Simulation summary

At the r²SCANh level, RuGe20Te2 in No. 164 shows a net moment of 0.00 μB/atom. According to DFT (r2SCAN), ThSnGe(021) surface in No. 63 (remark: on (021), next to Ge, Sn and Th) has a barrier to splitting gaseous H2 in r2SCAN of 0.48 eV, a barrier to splitting adsorbed H2 in r2SCAN of 0.62 eV, a transition-state energy for splitting H2 in r2SCAN of 0.48 eV and an energy of H2's fragments side by side in r2SCAN of 0.04 eV. According to DFT (r2SCAN), KNbN2 in No. 61 has a volume of 18.2 Å³/atom. At the DFT (r2SCAN) level, Pt5SnSi(001) surface in No. 123 shows a surface energy of 1.68 J/m2. According to DFT (r2SCAN), NiPd3 in No. 164 has a volume of 14.1 Å³/atom. According to DFT (r2SCAN), TaMo13As in No. 129 has a volume of 15.9 Å³/atom. According to DFT-PBEsol, CuRh2Te4 in No. 12 has a bulk modulus of 84 GPa. At the DFT (r2SCAN) level, Ta2OsHg in P4/nmm shows an energy of formation of -0.09 eV/atom. According to DFT (r2SCAN), Sc16CdGe11 in P-4 has a shear modulus of 48 GPa and a Young's modulus of 120 GPa. According to r²SCAN+U, NiTc2O8 in No. 147 (remark: the magnetic order is undecided) has a largest atomic moment of 1.70 μB, a magnetisation of 0.14 T and a lead of parallel spins over the best other order of 0.0 meV per magnetic atom. At the DFT (r2SCAN) level, FeRuIrGe(100) surface in No. 11 shows a work function of 4.70 eV. At the DFT (r2SCAN) level, SrZnBeO3 in No. 9 shows an energy of formation of -2.49 eV/atom. At the r²SCAN+rVV10 level, Rb3VSe3S in Pnma shows a volume of 32.2 Å³/atom. According to DFT (r2SCAN), WOs3 in Pmmn has a net moment of 0.00 μB/atom. At the DFT (r2SCAN) level, V2W7N10 in No. 127 shows an energy of formation of -0.60 eV/atom. According to DFT (r2SCAN), TiSnO4 in No. 13 has a volume of 11.0 Å³/atom.